We ran GFN1-xTB (tight binding) on zinc-blende CSi (under biaxial strain of +2.25% in the (110) plane) and found that its total energy per atom referenced to zero strain is 15.96 meV per atom and its average in-plane normal stress (+ tensile, − compressive) is 9.774 GPa.
When fluorite-type Al2Cu (space group Fm-3m) (-3% biaxial strain in the (001) plane, other dimensions held) is calculated with EAM (force field), the total energy per atom referenced to zero strain is 38.03 meV per atom and the average in-plane normal stress (+ tensile, − compressive) is -13.69 GPa.
We ran Stillinger-Weber (force field) on wurtzite CdSe (space group P6_3mc) (under biaxial strain of +1.5% in the (0001) plane) and found that its total energy per atom referenced to zero strain is 4.283 meV per atom and its average in-plane normal stress (+ tensile, − compressive) is 1.625 GPa.
We ran EAM (force field) on Fe3Ni2 (space group C2/m) (under biaxial strain of +2.4% in the (100) plane) (remark: doubtful: this method may have relaxed the cell to another structure than the given one) and found that its total energy per atom referenced to zero strain is 10.32 meV per atom and its average in-plane normal stress (+ tensile, − compressive) is 6.163 GPa.
We ran SevenNet-l3i5+D3(BJ) (machine-learned potential) on Cd5HgSe8Zn2 (space group P3m1) (uniaxially strained by +2% along [0001]) and found that its total energy per atom referenced to zero strain is 2.011 meV per atom and its uniaxial stress σ (positive in tension) is 1.206 GPa.
We ran PET-OMat-S (machine-learned potential) on Sn5Ge3Si4 (space group P3m1) (-4.5% uniaxial strain along [1-100], other dimensions held) and found that its total energy per atom referenced to zero strain is 16.55 meV per atom and its uniaxial stress σ (positive in tension) is -4.279 GPa.
We ran PET-OMat-S (machine-learned potential) on Co7Rh (space group C2/m) (uniaxially strained by -2% along [001]) and found that its total energy per atom referenced to zero strain is 3.395 meV per atom and its uniaxial stress σ (positive in tension) is -4.684 GPa.
We ran PET-MAD-S 1.6 (machine-learned potential) on In2Ga3AsN4 (space group P1) (+1.6% uniaxial strain along [001]) and found that its total energy per atom referenced to zero strain is 2.098 meV per atom and its uniaxial stress σ (positive in tension) is 2.898 GPa.
When hcp Ir (under biaxial strain of +2% in the (0001) plane) is calculated with MEAM (force field), the total energy per atom referenced to zero strain is 27.38 meV per atom and the average in-plane normal stress (+ tensile, − compressive) is 14.66 GPa.
When C2PtSi2Sn (space group Imm2) (uniaxially strained by +2% along [100]) is calculated with optB88-vdW, the total energy per atom referenced to zero strain is 4.744 meV per atom and the uniaxial stress σ (positive in tension) is 5.364 GPa.
When SSb2SeTe (space group R3m) (under biaxial strain of +0.75% in the (0001) plane) is calculated with PBE+D3(BJ), the total energy per atom referenced to zero strain is 0.807 meV per atom and the average in-plane normal stress (+ tensile, − compressive) is 0.649 GPa.
We ran GGA-PBE on Fe2Mn (space group P-3m1) (under biaxial strain of -1.5% in the (0001) plane) (remark: doubtful) and found that its total energy per atom referenced to zero strain is 7.654 meV per atom.
When ordered Sc0.75In0.25N (space group I4/mmm) (+2% (001) biaxial strain, out-of-plane dimension fixed) is calculated with PET-MAD-S 1.6 (machine-learned potential), the total energy per atom referenced to zero strain is 12.24 meV per atom and the average in-plane normal stress (+ tensile, − compressive) is 8.028 GPa.
We ran PET-OMat-S (machine-learned potential) on Ge2Ni2Pt4Si (space group Amm2) (under biaxial strain of -3% in the (001) plane) and found that its total energy per atom referenced to zero strain is 18.75 meV per atom and its average in-plane normal stress (+ tensile, − compressive) is -6.874 GPa.
We ran optB88-vdW on a two-dimensional (2D) nanosheet of Br4CuGa (+2% in-plane biaxial strain) and found that its total energy per atom referenced to zero strain is 4.729 meV per atom and its average in-plane stress (tensile positive) is 0.859 N/m.
We ran MACE-MPA-0 (machine-learned potential) on HfTa2Mo2C5 (space group C2/m) (+1.5% shear strain between [100] and [010]) and found that its total energy per atom referenced to zero strain is 1.841 meV per atom and its stress in shear is 3.501 GPa.
We ran MACE-MPA-0 (machine-learned potential) on half-Heusler PdSnZr (+1.5% (111) biaxial strain, out-of-plane dimension fixed) and found that its total energy per atom referenced to zero strain is 7.898 meV per atom and its average in-plane normal stress (+ tensile, − compressive) is 3.724 GPa.
When C3Si (space group P-4m2) (under biaxial strain of -2% in the (001) plane) is calculated with GGA-PBEsol, the total energy per atom referenced to zero strain is 13.38 meV per atom and the average in-plane normal stress (+ tensile, − compressive) is -13.48 GPa.
We ran GGA-PBEsol on α-Ga2O3 (uniaxially strained by +0.75% along [1-100]) and found that its total energy per atom referenced to zero strain is 0.446 meV per atom and its uniaxial stress σ (positive in tension) is 2.086 GPa.
We ran PET-OMat-S (machine-learned potential) on In2Ni3Sb2 (space group Cm) (under biaxial strain of +3% in the (010) plane) and found that its total energy per atom referenced to zero strain is 12.26 meV per atom and its average in-plane normal stress (+ tensile, − compressive) is 3.354 GPa.
We ran GGA-PBE on ordered AlAs0.5Sb0.5 (space group R3m) (under biaxial strain of +1% in the (11-20) plane) and found that its total energy per atom referenced to zero strain is 1.876 meV per atom and its average in-plane normal stress (+ tensile, − compressive) is 1.183 GPa.
We ran GFN1-xTB (tight binding) on CuAu-I Ga0.5Al0.5As (uniaxially strained by -1.5% along [100]) and found that its total energy per atom referenced to zero strain is 1.321 meV per atom and its uniaxial stress σ (positive in tension) is -1.253 GPa.
We ran PET-OMAD-S (machine-learned potential) on Si4TaTiZr2 (space group Pmm2) (uniaxially strained by +1.6% along [010]) and found that its total energy per atom referenced to zero strain is 1.953 meV per atom and its uniaxial stress σ (positive in tension) is 2.450 GPa.
When cubic KNbO3 (uniaxially strained by +2.4% along [111]) is calculated with GGA-PBE, the total energy per atom referenced to zero strain is 5.339 meV per atom and the uniaxial stress σ (positive in tension) is 5.641 GPa.